{"formula": "FeGa2S4", "case": "sheet, +0.75% biaxial strain in its plane", "xc": "PBE+rVV10L", "magnetic moment per atom [μ_B/atom]": 0.6}
{"formula": "tin(IV) selenide (SnSe2)", "case": "nanosheet", "xc": "PBEsol+D3(BJ)", "electron affinity (EA) [eV]": 5.4}
{"formula": "Cu2InGaO4", "sg": "P-3m1", "xc": "MACE-MPA-0+D3(BJ) (machine-learned potential)", "B0 [GPa]": 132}
{"formula": "Bi2PbHfO6", "sg": "R-3", "case": "under 3 GPa", "xc": "r2SCAN+SOC", "electron effective mass [m0]": 0.75}
{"formula": "Cu2InAlO4", "sg": "P-3m1", "case": "+2% (10-10) biaxial strain", "xc": "PET-OMAD-S+D3(BJ) (machine-learned potential)", "remark": "without LO-TO splitting", "maximum zone-center phonon frequency (no LO-TO splitting) [cm-1]": 716}
{"formula": "8H-ZnS", "sg": "P63mc", "case": "started as P63mc (form 1)", "xc": "DFT-PBE", "enthalpy of formation [eV atom⁻¹]": -0.8, "experiment": "ZnS (phase not stated): formation enthalpy = -206 kJ/mol (298 K)"}
{"formula": "PZT 50/50 (Pb2ZrTiO6)", "sg": "P4/mmm", "case": "relaxed from Cmmm", "xc": "AM05", "ΔE relative to P4/mmm [meV/atom]": 0.00}
{"formula": "GeSb2S2Te2", "sg": "I-4m2", "xc": "PET-MAD-S 1.6 (machine-learned potential)", "average volume per atom [A^3/atom]": 28}